Simulation summary

We ran r²SCAN with a full core hole on an O atom (of a hydroxyl; neighbours Zn at 2.01 Å (which has 4 O), Ga at 2.15 Å (5 O), In at 2.30 Å (5 O); H at 0.993 Å; 0.99 Å from the defect) at interstitial H (charge +1; as a hydroxyl; nearest metals Zn at 2.5 Å, Ga at 2.6 Å, Zn at 2.6 Å, In at 2.6 Å and In at 2.8 Å) in amorphous InGaZnO4 with a low mass density of 4.75 g cm⁻³ (1 eV broadening, energy scale calibrated to ZnO's measured peak) (remark: such values missed their lab check; a learned potential made the glass) and found that its oxygen K-edge photoabsorption onset (defined by σ reaching 0.25 Mb) is 533.73 eV, its O K-edge XAS intensity-weighted average energy (IWAE, 528–548 eV) is 539.29 eV, its O K-edge XANES peak energy (peak 1 of 2) is 535.1 eV and its photon energy of O K-edge absorption peak 2 of 2 is 537.9 eV. When an O atom (neighbours Ga at 1.88 Å (which has 4 O), Zn at 1.97 Å (4 O), Zn at 2.01 Å (3 O), Zn at 2.03 Å (4 O); 3.19 Å from the defect) at an O vacancy (charge +2; the missing O was bonded to 2 Ga and 1 Zn; nearest metals Zn at 2.3 Å, Ga at 2.9 Å, Ga at 2.9 Å, Zn at 3.0 Å and Zn at 3.2 Å) in amorphous Ga-Zn oxide (Ga:Zn = 1:5) (1 eV broadening, energy scale calibrated to ZnO's measured peak) is calculated with r²SCAN with a full core hole (remark: such values missed their lab check; a learned potential made the glass; includes a lasting rearrangement of the glass), the oxygen K-edge photoabsorption onset (defined by σ reaching 0.25 Mb) is 532.40 eV, the O K-edge XAS intensity-weighted average energy (IWAE, 528–548 eV) is 538.74 eV, the O K-edge XANES peak energy (peak 1 of 3) is 534.0 eV, the photon energy of O K-edge absorption peak 2 of 3 is 538.3 eV and the energy of the 3rd of 3 absorption maxima at the oxygen K edge is 540.7 eV. We ran r²SCAN with a full core hole on an O atom (neighbours In at 2.11 Å (which has 5 O), In at 2.12 Å (6 O), In at 2.13 Å (4 O); 2.41 Å from the defect) at an O vacancy (charge +2; the missing O was bonded to 4 In; nearest metals In at 2.4 Å, In at 2.4 Å, In at 2.6 Å, In at 2.7 Å and In at 3.6 Å) in amorphous oxide of In and Zn in the atomic ratio 5:1 (1 eV broadening, energy scale calibrated to ZnO's measured peak) (remark: such values missed their lab check; a learned potential made the glass) and found that its oxygen K-edge photoabsorption onset (defined by σ reaching 0.25 Mb) is 531.21 eV, its O K-edge XAS intensity-weighted average energy (IWAE, 528–548 eV) is 538.15 eV, its O K-edge XANES peak energy (peak 1 of 4) is 533.6 eV, its photon energy of O K-edge absorption peak 2 of 4 is 536.9 eV, its energy of the 3rd of 4 absorption maxima at the oxygen K edge is 540.7 eV and its O K-edge XAS peak position (4th of 4 peaks) is 546.5 eV. When an O atom (neighbours Ga at 1.85 Å (which has 4 O), Ga at 1.90 Å (5 O), In at 2.12 Å (6 O); 3.77 Å from the defect) at an O vacancy (charge +2; the missing O was bonded to 2 Ga and 1 Zn; nearest metals Zn at 2.0 Å, Ga at 2.4 Å, Ga at 3.0 Å, Zn at 3.5 Å and In at 3.6 Å) in amorphous mixed oxide of indium, gallium and zinc in the atomic proportions 1:4:1 (1 eV broadening, energy scale calibrated to ZnO's measured peak) is calculated with LAK with a full core hole on r²SCAN geometries (remark: such values missed their lab check; a learned potential made the glass), the oxygen K-edge photoabsorption onset (defined by σ reaching 0.25 Mb) is 532.14 eV, the O K-edge XAS intensity-weighted average energy (IWAE, 528–548 eV) is 539.18 eV, the O K-edge XANES peak energy (peak 1 of 2) is 534.0 eV and the photon energy of O K-edge absorption peak 2 of 2 is 540.2 eV. We ran r²SCAN with half a core hole on an O atom (neighbours Ga at 1.85 Å (which has 4 O), In at 2.19 Å (5 O), In at 2.20 Å (6 O), In at 2.39 Å (6 O); 2.52 Å from the defect) at an O vacancy (charge +2; the missing O was bonded to 3 In; nearest metals In at 1.8 Å, In at 2.1 Å, In at 2.5 Å, In at 3.3 Å and Ga at 3.3 Å) in amorphous oxide of In and Ga in the atomic ratio 2:1 (1 eV broadening, energy scale calibrated to ZnO's measured peak) (remark: such values missed their lab check; a learned potential made the glass; includes a lasting rearrangement of the glass) and found that its oxygen K-edge photoabsorption onset (defined by σ reaching 0.25 Mb) is 531.94 eV, its O K-edge XAS intensity-weighted average energy (IWAE, 528–548 eV) is 538.71 eV, its O K-edge XANES peak energy (peak 1 of 4) is 533.6 eV, its photon energy of O K-edge absorption peak 2 of 4 is 538.6 eV, its energy of the 3rd of 4 absorption maxima at the oxygen K edge is 541.5 eV and its O K-edge XAS peak position (4th of 4 peaks) is 545.4 eV. We ran r²SCAN with half a core hole on an O atom (of a hydroxyl; neighbours Ga at 1.86 Å (which has 4 O), Ga at 2.04 Å (5 O); H at 1.007 Å; 1.01 Å from the defect) at interstitial H (charge +1; as a hydroxyl; nearest metals Ga at 2.3 Å, Ga at 2.5 Å, Zn at 2.6 Å, Ga at 2.6 Å and Zn at 3.1 Å) in amorphous oxide of Ga and Zn in the atomic ratio 5:1 (1 eV broadening, energy scale calibrated to ZnO's measured peak) (remark: such values missed their lab check; a learned potential made the glass) and found that its oxygen K-edge photoabsorption onset (defined by σ reaching 0.25 Mb) is 533.44 eV, its O K-edge XAS intensity-weighted average energy (IWAE, 528–548 eV) is 540.80 eV, its O K-edge XANES peak energy (peak 1 of 3) is 534.8 eV, its photon energy of O K-edge absorption peak 2 of 3 is 541.4 eV and its energy of the 3rd of 3 absorption maxima at the oxygen K edge is 544.8 eV. We ran r²SCAN with half a core hole on an O atom (neighbours In at 2.13 Å (which has 6 O), In at 2.16 Å (6 O), In at 2.28 Å (6 O), In at 2.30 Å (6 O)) in amorphous mixed oxide of indium, gallium and zinc in the atomic proportions 10:1:1 (defect-free, quenched sample 6, 1 eV broadening, energy scale calibrated to ZnO's measured peak) (remark: such values missed their lab check; a learned potential made the glass) and found that its oxygen K-edge photoabsorption onset (defined by σ reaching 0.25 Mb) is 531.22 eV, its O K-edge XAS intensity-weighted average energy (IWAE, 528–548 eV) is 538.23 eV, its O K-edge XANES peak energy (peak 1 of 3) is 533.3 eV, its photon energy of O K-edge absorption peak 2 of 3 is 537.8 eV and its energy of the 3rd of 3 absorption maxima at the oxygen K edge is 539.7 eV.